Simulation summary

We ran r2SCAN molecular dynamics on the recoil ejection of Mo from the surface of H-modified Mo(110) (10.7 H nm⁻² added to the bare surface) (Mo kicked along the outward surface normal with 8.651 eV, bonded by 10 Mo-Mo and 3 Mo-H bonds, 1.06 Å beneath the topmost atom, 0.84 nm² supercell, T = 0 K, single trajectory) and found that its rise in potential energy 13.95 fs into the simulation is 1.12 eV, its rise in potential energy 27.15 fs into the simulation is 2.43 eV, its rise in potential energy 42.55 fs into the simulation is 3.60 eV, its rise in potential energy 57.95 fs into the simulation is 4.66 eV, its rise in potential energy 77.75 fs into the simulation is 5.79 eV and its rise in potential energy 104.15 fs into the simulation is 6.86 eV.

When one impact of a neutral 25 eV He atom on clean W(100) (target at 0 K, bombarded at normal incidence, line of incidence 0.93 Å from W in the surface plane and 1.44 Å from W 1.5 Å beneath it, depth zero at the highest host atom, negative on the vacuum side) is calculated with r2SCAN molecular dynamics (remark: one trajectory, not a mean), the rise in potential energy 12.5 fs into the simulation is 4.62 eV, the rise in potential energy 14.6 fs into the simulation is 6.72 eV, the rise in potential energy 22 fs into the simulation is 21.92 eV, the rise in potential energy 55.8 fs into the simulation is 10.32 eV, the rise in potential energy 112.9 fs into the simulation is 13.99 eV and the rise in potential energy 186.1 fs into the simulation is 16.25 eV.

We ran r2SCAN molecular dynamics on the recoil ejection of Al from the surface of AlN(10-10) slab whose top Al atoms each carry one OH and whose top N atoms each carry one H (outward normal impulse on the aluminum atom, bound to the surface via 4 nitrogen neighbors and recessed 3.09 Å from the highest atom, recoil energy 24.74 eV, one trajectory in a 0.93 nm² cell at 0 K) and found that its rise in potential energy 33.95 fs into the simulation is 12.49 eV, its rise in potential energy 40.93 fs into the simulation is 13.33 eV, its rise in potential energy 48.95 fs into the simulation is 14.32 eV, its rise in potential energy 57.21 fs into the simulation is 15.20 eV, its rise in potential energy 68.11 fs into the simulation is 15.80 eV and its rise in potential energy 81.44 fs into the simulation is 16.42 eV.

When the recoil ejection of S from the surface of S-modified Cu(110) (1.4 S nm⁻² added to the bare surface) (outermost S atom with 5 S-Cu bonds to the surface, 5.627 eV recoil along the outward surface normal, 0.72 nm² cell, 0 K, single trajectory) is calculated with r2SCAN molecular dynamics, the rise in potential energy 9.2 fs into the simulation is 0.69 eV, the rise in potential energy 19.82 fs into the simulation is 2.15 eV, the rise in potential energy 33.22 fs into the simulation is 3.62 eV, the rise in potential energy 48.09 fs into the simulation is 4.30 eV, the rise in potential energy 71.66 fs into the simulation is 4.86 eV and the rise in potential energy 101.38 fs into the simulation is 5.11 eV.

We ran r2SCAN molecular dynamics on one impact of a neutral 25 eV Ar atom on hydroxylated monoclinic HfO2(-111), with 2.3 terminal OH and 2.3 bridging OH per nm², after adding 3.1 HF per nm² (vertical incidence, aimed 0.1 Å from the highest Hf, line passing 0.69 Å from an F at z = +0.3 Å and 0.10 Å from an Hf at z = −1.6 Å (z up from the top), slab 0 K, depth below the host's top atom, negative above) (remark: the total energy wasn't well conserved; one trajectory, not a mean) and found that its rise in potential energy 1.2 fs into the simulation is -0.02 eV, its rise in potential energy 7.1 fs into the simulation is 0.11 eV, its rise in potential energy 13 fs into the simulation is 1.56 eV, its rise in potential energy 20.4 fs into the simulation is 7.57 eV, its rise in potential energy 29.8 fs into the simulation is 5.29 eV and its rise in potential energy 42 fs into the simulation is 9.10 eV.

When the recoil ejection of AlCl from the surface of reconstructed OH-terminated amorphous Al2O3 surface after OH-to-Cl exchange at 5.4 nm⁻² (kick along the outward normal to the group fragment of 1 Al and 1 Cl as a whole with ligands that it shared with its neighbours, which has 3 Al-O and 1 Cl-Al bonds to the surface and whose Al lies 3.80 Å below the highest atom, 1.11 nm² cell at 0 K, one trajectory after a recoil of 28.84 eV) is calculated with r2SCAN molecular dynamics (remark: a learned potential made the glass), the rise in potential energy 5.74 fs into the simulation is 1.68 eV, the rise in potential energy 11.6 fs into the simulation is 4.43 eV, the rise in potential energy 17.66 fs into the simulation is 6.87 eV, the rise in potential energy 24 fs into the simulation is 9.01 eV, the rise in potential energy 30.71 fs into the simulation is 10.82 eV and the rise in potential energy 39.05 fs into the simulation is 12.22 eV.

We ran r2SCAN molecular dynamics on the recoil ejection of Ga from the surface of bare In0.5Ga0.5As(110) surface (Ga held by 3 Ga-As bonds to the surface, 0.84 Å below the outermost atom, knocked at 50° to the outward normal with a random open azimuth, 11.49 eV recoil, single trajectory, 1.46 nm² slab cell, 0 K) and found that its rise in potential energy 14.27 fs into the simulation is 1.05 eV, its rise in potential energy 29.9 fs into the simulation is 2.37 eV, its rise in potential energy 44.45 fs into the simulation is 2.82 eV, its rise in potential energy 61.23 fs into the simulation is 3.17 eV, its rise in potential energy 80.24 fs into the simulation is 3.37 eV and its rise in potential energy 97.58 fs into the simulation is 3.46 eV.

We ran r2SCAN molecular dynamics on one impact of a neutral 35 eV Ar atom on GaN(0001) surface with Cl at three-quarter coverage with respect to the top Ga layer (incidence along the surface normal, impact parameter 1.42 Å with respect to Cl at height 1.8 Å and 0.16 Å with respect to Ga at depth 0.1 Å, surface temperature 0 K, depth counted downward from the top host atom) (remark: the total energy wasn't well conserved; one trajectory, not a mean) and found that its rise in potential energy 34.6 fs into the simulation is 9.94 eV, its rise in potential energy 39.3 fs into the simulation is 14.53 eV, its rise in potential energy 58.1 fs into the simulation is 16.48 eV, its rise in potential energy 108.5 fs into the simulation is 21.41 eV, its rise in potential energy 147.5 fs into the simulation is 16.62 eV and its rise in potential energy 172.2 fs into the simulation is 15.46 eV.

When the recoil ejection of Cl from the surface of initially bare Ge(100), with buckled dimers (p(2×2)), then modified (added Cl: 12.5 per nm²) (kick along the outward normal to the Cl atom, which has 1 Cl-Ge bond to the surface and is outermost, 1.28 nm² cell at 0 K, one trajectory after a recoil of 4.793 eV) is calculated with r2SCAN molecular dynamics, the rise in potential energy 10.25 fs into the simulation is 0.64 eV, the rise in potential energy 22.34 fs into the simulation is 1.64 eV, the rise in potential energy 36.59 fs into the simulation is 2.43 eV, the rise in potential energy 53.71 fs into the simulation is 2.99 eV, the rise in potential energy 73.73 fs into the simulation is 3.37 eV and the rise in potential energy 100.05 fs into the simulation is 3.62 eV.